the study of adsorption in HSE06 (starting from r²SCAN+rVV10's structures) gives the (001) Th3O4Se2 surface (I4/mmm) a ΔE_ads(CO) at the HSE06 level of -0.41 eV.

DFT-r2SCAN predicts that GaNbTe (P4/nmm) has a net magnetic moment μ of 0.00 μB per atom.

VASP (PBE) gives −1.5%-strained Si(111) with a mixed 2:1 H/I termination a surface grafting energy of -0.248 eV per site, an IP of 4.85 eV and an electron affinity of 4.41 eV.

RPBE predicts that Rh(111) (T = 160 °C, p = 100 Pa) has a lowest energy of exchange with the subsurface layer of 0.00 eV, an O + H barrier height of 1.20 eV and a forward activation energy of the OH + H step of 0.82 eV.